Crystal & Symmetry & Case & Functional & Remark & Result \\
\hline
beta-Ga2O3 & C2/m & Be on Ga's site, charge +1, spin 1, on the Ga site with 4 O at a mean 1.84 Å, about C1 symmetry, nucleus: Ga with 4 O at 1.83 to 1.87 Å, 5.13 Å from the atom with the most spin & DD-PBE0 on HSE06 geometries & a lower, rearranged state exists; the isotropic part lacks core polarization & isotropic hyperfine parameter a(⁶⁹Ga) -12.2 MHz; ⁶⁹Ga anisotropic hyperfine parameter b (A∥ = a + 2b) 0.32 MHz \\
gaseous ReO3Br & - & name: bromotrioxorhenium & binary-encounter-Bethe (BEB) theory on G0W0 levels//ωB97X-D3(BJ) & not checked against measurements & peak electron-impact total ionization cross section (TICS) 12.2 Å²; peak position of the electron-impact ionization cross section 86 eV \\
OH-terminated amorphous InGaZnO$_{4}$ (6.9 OH nm⁻²) & - & band of the antisymmetric C-H stretch of CH3 bonded to Al (4 modes per cell) at the reacting site after the step O-H* + AlMe3 → O-AlMe2* + CH4, cell covering 1.2 square nanometres & r²SCAN+rVV10 & such values missed their lab check in r2SCAN+rVV10; one small patch, and a learned potential made the glass; the product may have lower forms & ω$_{harm}$ (intensity-weighted mean) 3060 cm^-1; anharmonic wavenumber estimated from a Morse potential 2931 cm^-1; harmonic wavenumber with deuterium substituted for hydrogen 2260 cm^-1 \\
Mo & Im-3m & randomly placed Ni atoms on Mo sites, 12.0 per 100 lattice sites, atoms at rest, averaged over directions & LDA + Kubo-Greenwood on PBEsol geometries & - & ρ$_{0}$ 52.8 μΩ cm; ratio of residual resistivity ρ$_{0}$ to defect content 4.4 μΩ cm per % of sites \\
rutile GeO2 & P42/mnm & Al on Ge's site next to Ga on Ge's site, charge 0, spin 1, about Cs symmetry, nucleus: O with 3 Ge at 1.89 to 1.90 Å, 4.91 Å from the atom with the most spin, mean of 2 alike & hybrid DFT (HSE06) & - & site-projected net spin of p character (PAW sphere) 0.027 electrons \\
clean Pt(111) & - & ordered monolayer of the alcohol C10H5F17O (R-OH → RO* + ½ H2, R = 1H,1H,2H,2H-perfluorodecyl) & optB88-vdW on rev-vdW-DF2 geometries & this kind of calculation missed its lab check & most favourable monolayer density in terms of energy per molecule (of 2.5, 3 and 3.75) 3.75 molecules/nm² \\
clean Ru(0001) & - & O atom (bonded to C) of intact adsorbed Co(CO)3(NO), coverage 0.99 × 10¹⁴ cm⁻² & RPBE ΔSCF on r²SCAN+rVV10 geometries & not checked against measurements; partly dissociated, with a bond stretched by over 18%; a charge-transfer final state, so the main line may lie higher & ΔBE(O 1s) vs. O bonded to C in Co(CO)$_{3}$(NO)(g) (adsorbate-free surface work function Φ added) -2.63 eV \\
rutile TiO$_{2}$ & P4$_{2}$/mnm & Re atom occupying a Ti lattice site, total magnetic moment 2 μB for q = +1 and 3 μB for q = 0, metastable configuration at q = +1 & DFT (r2SCAN) & depends on the cell's size; the host also self-traps holes; such barriers missed their lab check, and real ones can be far lower & hole capture barrier from Marcus theory (initial charge state 0) 0.50 eV \\
amorphous indium zinc oxide with an atomic In:Zn ratio of 1:5 & - & Zn atom (bonded to 4 O; 3.27 Å from the defect) at an O vacancy (charge 0; the missing O was bonded to 4 Zn; nearest metals Zn at 1.7 Å, Zn at 1.8 Å, Zn at 1.9 Å, Zn at 2.1 Å and Zn at 3.2 Å) & DFT (r2SCAN) & not checked against measurements; a learned potential made the glass; it may ionize in a larger cell; with the core hole its sign may differ & initial-state Zn 1s core-level shift (CLS) from the mean Zn binding energy in the defect-free film 0.28 eV; defect-induced initial-state shift in the Zn 1s binding energy of the same atom 0.05 eV \\
rhombohedral BaTiO$_{3}$ & - & Nb atom occupying a Ba lattice site & hybrid DFT (HSE06) & - & zero-phonon energy for hole capture at a centre of charge +2 2.55 eV; Franck-Condon shift d$_{FC}$ for capture of a hole by a center of charge +2 1.10 eV; average vibrational quantum for hole capture by a center of charge +2 64 meV; lower limit of the Huang-Rhys parameter for hole capture at q = +2 17.1; classical hole capture barrier (q = +2) 0.48 eV; PL peak position for radiative hole capture by the +2 charge state 1.45 eV \\
diamond cubic Si & - & B interstitial, defects of charge -1 at 1 × 10²⁰ cm⁻³, no scattering by free electrons or holes & PBEsol (partly with r²SCAN force constants) + T-matrix and Boltzmann transport & the same calculation in r2SCAN missed its lab check on dopants that give free carriers; rough, as its electronic state depends on the k-points; sensitive to a small gap between the defect's levels & phonon thermal conductivity at 300 K including only the defect's force-constant perturbation and not its mass 57.7 W/(m K) \\
amorphous indium gallium oxide with an atomic In:Ga ratio of 2:1 & - & interstitial H (charge -1) & DFT (r2SCAN) & not checked against measurements; a learned potential made the glass; with the core hole its sign may differ; some sites aren't minima in HSE06; some sites include a lasting rearrangement of the glass; most sites probably have a lower form & 1σ scatter in the initial-state O 1s XPS binding-energy shift among 32 sites, each averaged over the O within 4 Å of the defect, relative to the same atoms without it 0.10 eV \\
Ge(111) capped by a monolayer of H, one on each topmost Ge & - & etch step (*Ge)3Ge(NH2) + HF(g) → (*Ge)2GeF(NH2) + *GeH (HF breaking the Ge-Ge back bond), simulation cell with a 1.25 nm² cross-section parallel to the surface & RPBE//r²SCAN+rVV10 & not checked against measurements & adsorption energy E$_{ads}$ prior to reaction, with negative values for exothermic adsorption -0.36 eV; ΔE$_{rxn}$ (separated reactants → product) 0.87 eV \\
hydroxylated α-cristobalite SiO$_{2}$(101) (single silanols, 4.9 OH/nm²) & - & band of the O-H stretch of OH bonded to Si (one mode per cell) at the reacting site before the step O-SiMe3* + Al2Me6 → O-Al2Me5* + SiMe4 (earlier: SiMe3(NMe2) binds at O-H and loses NMe2 as HNMe2), cell covering 1.6 square nanometres & r²SCAN+rVV10 & such values missed their lab check in r2SCAN+rVV10 & harmonic vibrational frequency 3782 cm^-1; anharmonic wavenumber estimated from a Morse potential 3592 cm^-1; harmonic wavenumber with deuterium substituted for hydrogen 2754 cm^-1 \\
Ge dangling bond back-bonded to three Ge atoms near the HfO$_{2}$/Ge(001) interface & - & 0.7 Å into the Ge from interface 2, the lower (001) face of Ge against HfO2, total charge 0, reaction: Ge• + HF → Ge-F + H & hybrid DFT (HSE06) & one path at one site in one model; the released atom ends up bonded, not free; an end point may not be fully relaxed; not checked against measurements & activation energy of the forward reaction 0.09 eV \\
C$_{2}$H$_{4}$* → CH$_{2}$CH* + H* on the Al-terminated NiAl(100) surface & - & - & rev-vdW-DF2 & - & C–H distance in the transition state, breaking bond 1.89 Å; imaginary frequency of the transition state (magnitude, rigid slab) 715 cm^-1; transition-state net Bader charge of the adsorbate -1.64 e; ZPE correction to the forward barrier -0.18 eV \\
clean MgO(100) surface & - & ordered monolayer of the alcohol C18H38O (R-OH → RO* + H*, R = octadecyl, H* on a surface anion), molecules packed at 4.55 per nm², 2 to a cell & rev-vdW-DF2 & not checked against measurements; protons moved, so the layer isn't quite the equation's product & grafting energy per molecule from the vapour onto the ungrafted surface (favourable when negative) -2.27 eV; reaction energy per unit area relative to the uncoated surface and gas-phase molecules (negative = favorable) -10.3 eV/nm² \\
amorphous gallium zinc oxide with an atomic Ga:Zn ratio of 1:5 & - & Zn atom (bonded to 4 O at 1.87 to 2.08 Å), defect-free quenched configuration #4 & LAK on r²SCAN geometries & such values missed their lab check; a learned potential made the glass & ⁶⁷Zn quadrupolar coupling constant C_Q -27.7 MHz \\
amorphous Ga-Zn oxide (Ga:Zn = 2:1) & - & Ga atom (neighbours O at 1.84, 1.90 and 1.94 Å; H at 1.56 Å; nearest metal Ga at 2.98 Å; 1.56 Å from the defect) at an O vacancy holding one H (charge +1; as H on metal; the missing O was bonded to 3 Ga; nearest metals Ga at 1.6 Å, Ga at 2.7 Å, Ga at 3.2 Å, Ga at 3.4 Å and Zn at 3.4 Å) & HSE06 on r²SCAN geometries & such values missed their lab check; a learned potential made the glass; the sign means little, as η is near 1 & C_Q(⁷¹Ga) -28.7 MHz; electric field gradient asymmetry parameter 0.91 \\
amorphous 3:2:1 indium-gallium-zinc oxide & - & O atom (neighbours Ga at 1.81 Å (which has 4 O), Ga at 1.88 Å (5 O), In at 2.10 Å (6 O); 3.45 Å from the defect) at an O vacancy holding one H (charge +1; as H on metal; the missing O was bonded to 3 In and 1 Ga; nearest metals In at 2.1 Å, In at 2.3 Å, In at 2.3 Å, Ga at 2.4 Å and Ga at 3.7 Å) & HSE06 ΔSCF on r²SCAN geometries & not checked against measurements; a learned potential made the glass; without the cell's charged background, about 0.2 eV higher per unit of positive charge & O 1s core-level binding energy shift relative to the O average in the defect-free film -0.82 eV \\
HfO$_{2}$:(Sc,P) in the polar Pca2₁ phase, on 3.12% and 3.12% of cation sites respectively & - & no applied stress, one SQS realization with cell contents Hf$_{30}$ScPO$_{64}$ & DFT (PBEsol) & not checked against measurements & VRH bulk modulus 202 GPa; arithmetic mean of the Voigt and Reuss shear moduli 101 GPa \\
gaseous WCl5(OSiMe3) & - & name: pentachloro(trimethylsiloxo)tungsten & ωB97M-V//ωB97X-D3(BJ) & not checked against measurements & vertical ionization energy 10.53 eV \\
clean hexagonal La$_{2}$O$_{3}$(0001) & - & etch step *OH + *OH → *O + H2O(g) (H2O forming from OH and a neighbouring OH; once the site has reacted with 2 HCl), computational cell spanning 1.20 nm² in the surface plane & r²SCAN+rVV10 & not checked against measurements; other bonds change too; the initial surface may have a lower form & energy change on reaction to the separated products 1.43 eV; ΔE$_{r}$ with products still adsorbed 0.69 eV \\
gaseous IrH(SiH3)2(PF3)3 & - & - & ωB97X-D3(BJ) & - & electric dipole moment 1.87 D \\
TS for the homogeneous vapor-phase exchange of ligands that converts SiF$_{2}$(CH$_{2}$CH$_{3}$)$_{2}$ and Zn(C$_{2}$H$_{5}$)$_{2}$ into SiF(CH$_{2}$CH$_{3}$)$_{3}$ and Zn(C$_{2}$H$_{5}$)F & - & via the spin-singlet route & ωB97X-D3(BJ) & - & absolute value of the imaginary frequency 154 cm^-1; length of the additional Si-Zn bond between the two reactants 2.67 Å; Mayer bond index of the additional Si–Zn bond joining the two reactants 0.14; Σq_Hirshfeld (atoms of reactant 1) -0.17 e \\
bare amorphous HfO2 & - & ligand transfer O* + Htfac → O-H* + tfac* (tfac = trifluoroacetylacetonate), which hands tfac to a top Hf atom (originally bonded to 5 O), 1.19 nm² cell & r²SCAN+rVV10 & not checked against measurements; one patch of a glass that a learned potential made & adsorption energy E$_{ads}$ prior to reaction, with negative values for exothermic adsorption -1.78 eV; ΔE$_{rxn}$ (separated reactants → product) -3.22 eV \\
SiH$_{3}$CH$_{3}$ on Ru/Si-terminated RuSi(110) (CsCl type) with 14.4 Si/nm² precoverage & - & 0.97 nm² of surface per periodic cell & optB88-vdW//rev-vdW-DF2 & the same calculation in rev-vdW-DF2 missed its lab check on clean surfaces; it may split as it lands; it binds differently on the clean surface & adsorption energy difference from the bare surface (positive if weaker) 1.10 eV \\
the aqueous cleavage of the Si-O bond of Si(OSiH3)(OH)2-OSiH3 (a cluster model of SiO2) by water & - & 6 further explicit waters, in pure water, associative path & ωB97M-V/SMD//B3LYP-D4 & this method missed its lab check; the change with temperature is unreliable & Gibbs energy of activation at 80 °C taken as the largest increase from the reactants or any preceding minimum 89.0 kJ/mol; log10 of the Eyring rate constant per bond (s⁻¹) in pure water at 80 °C -0.3; Gibbs energy of activation at 160 °C taken as the largest increase from the reactants or any preceding minimum 107.1 kJ/mol; log10 of the Eyring rate constant per bond (s⁻¹) in pure water at 160 °C 0.0 \\
the gas-phase ligand exchange Sb(N(CH3)2)3 + Zn(C2H5)2 → Sb(N(CH3)2)2(C2H5) + Zn(N(CH3)2)(C2H5) & - & - & r²SCAN-D4//ωB97X-D3(BJ) & not checked against measurements & molar reaction enthalpy Δ$_{r}$H at T = 298 K -7.3 kJ/mol \\
a-Zn$_{2}$SiO$_{4}$ & - & reaction Si-O + H2 → Si-H + H-O of one molecule with one Si-O bond, single representative site, bond length 1.68 Å, nearest neighbors 4 O for the attacked Si and 1 Si and 3 Zn for the leaving O, whose other bonds lie at 87°, 108° and 108° to the breaking bond & PBE0-D3(BJ) on r²SCAN+rVV10 geometries & not checked against measurements; a learned potential made the glass; the search is unsure in glasses with a metal & energy of the unreacted molecule adjacent to the bond vs. the isolated molecule and guest-free glass 0.03 eV \\
amorphous 10:1:1 indium-gallium-zinc oxide & - & O atom (bonded to 4 In; 3.54 Å from the defect) at interstitial H (charge +1; as a hydroxyl; nearest metals Zn at 2.5 Å, In at 2.7 Å, In at 2.8 Å, In at 2.8 Å and In at 3.4 Å) & DFT (r2SCAN) & such values missed their lab check; a learned potential made the glass & NQCC C_Q for ¹⁷O 1.58 MHz; electric field gradient asymmetry parameter 0.89 \\
Nb/N co-doped BaZrO$_{3}$ perovskite (1 Nb replacing Zr and 1 N replacing O per 8 f.u.) & - & lowest-energy configuration found, zero stress, space group P4, pseudocubic axes a ≤ b ≤ c, single-domain response at 0 K and constant strain & DFT (PBEsol) & the same calculation in r2SCAN+rVV10 missed its lab check; a very soft mode makes the permittivity uncertain along one axis & ⟨ε$_{s}$⟩ 63.6; static relative permittivity along the a axis 70.5; zero-frequency dielectric constant for E ∥ b 70.5; static relative permittivity along the c axis 49.7 \\